Computed values

With RPBE, we obtain for Sc in the symmetric tilt Σ3(111)/[1-10] GB of fcc Cu (one segregated atom for every 0.66 nm² of boundary) (remark: the same calculation in r2SCAN missed its lab check) a segregation energy from a substitutional site in bulk Cu (negative if bound) (most stable site) of 0.04 eV.